{"compound": "rock-salt zirconium mononitride", "space_group": "Fm3̄m, #225", "system": "uniaxial [111] strain of +2%", "method": "WC", "N(E) within ~0.2 eV of EF [states/eV per atom]": 0.327, "avg. Fermi velocity vF [10⁵ m/s]": 10.11}
{"compound": "Li4BN2Cl", "space_group": "P4/mmm", "method": "GGA-PBEsol", "remark": "doubtful", "hole effective mass (harmonic mean over directions) [m_e]": 1.747}
{"compound": "Ga2Al2AsSb3", "space_group": "R3m", "system": "-1% biaxial strain in the (0001) plane", "method": "MACE-MPA-0 (machine-learned potential)", "strain-induced change in total energy [meV atom⁻¹]": 2.002, "average in-plane stress (tensile positive) [GPa]": -1.146}
{"compound": "HfZrTi₂Nb₂N₆", "space_group": "P3m1, #156", "system": "biaxially strained by +2.4% in the (0001) plane, cell otherwise fixed", "method": "GGA-PBEsol", "remark": "doubtful", "strain-induced change in total energy [meV atom⁻¹]": 23.32}
{"compound": "Ta₂AuLi", "space_group": "Pmmm, #47", "method": "MACE-MPA-0 (machine-learned potential)", "min. optical phonon freq. at Γ (imag. as negative) [1/cm]": 35.41}
{"compound": "copper", "method": "GGA-PBEsol", "remark": "doubtful", "polycrystalline longitudinal elastic wave velocity vl [km s⁻¹]": 5.249, "transverse elastic wave velocity in the polycrystal [km s⁻¹]": 2.574, "θD from the mean sound velocity [K]": 384.5, "measured": "longitudinal speed of sound = 5010 m/s (298 K, rolled), transverse speed of sound = 2.3 km/s (rolled), Debye temperature = 343 K (calorimetric, low temperature)"}
{"compound": "Mn₂Ni", "space_group": "I4/mmm, #139", "method": "DFT-LDA", "remark": "not the ground state", "net magnetic moment μ [μB/atom]": 0.03}
{"compound": "ZrNiSi₄", "space_group": "P2/c, #13", "method": "GGA-PBEsol", "cell volume per atom [Å³/atom]": 14.4}
{"compound": "Pb₃Hf₂NbO₉", "space_group": "P4/mmm, #123", "method": "GGA-PBE", "ΔEf [eV/atom]": -2.37}
{"compound": "VTa₃Si₄", "space_group": "Pmmm, #47", "method": "r²SCAN", "ΔEf [eV/atom]": -0.24}
{"compound": "Hg₃Sb", "space_group": "Pmmm, #47", "system": "pressure: 8 GPa", "method": "GGA-PBEsol", "cell volume per atom [Å³/atom]": 21.8}
{"compound": "Cd₃BN₃", "space_group": "P4/mmm, #123", "method": "GGA-PBE", "computed E_gap [eV]": 0.00}
{"compound": "In₃PAsSb", "space_group": "P3m1, #156", "method": "PET-OMat-S (machine-learned potential)", "cell volume per atom [Å³/atom]": 30.8}
{"compound": "bismuth antimonate", "space_group": "Cmmm, #65", "system": "(001) plane strained biaxially by -0.8%", "method": "GGA-PBEsol", "min. optical phonon freq. at Γ (imag. as negative) [1/cm]": 53.13, "mean electronic dielectric constant ε∞": 6.413, "direction-averaged n(0)": 2.532}
{"compound": "HFeSe₂", "space_group": "Pnnm, #58", "system": "(001) plane strained biaxially by +1%", "method": "GGA-PBE", "length of lattice vector a [angstrom]": 5.332, "b lattice parameter [angstrom]": 5.966, "c [angstrom]": 3.648, "mass density [g cm⁻³]": 6.147, "nearest-neighbor distance averaged over all atoms [angstrom]": 1.893, "shortest Fe nearest-neighbour distance [angstrom]": 2.410}
{"compound": "SnMoS₄", "space_group": "P6̄m2, #187", "system": "under uniaxial strain of +4.5% in the [0001] direction, other dimensions fixed", "method": "DFT-LDA", "remark": "without LO-TO splitting", "ω_max(Γ) [1/cm]": 431}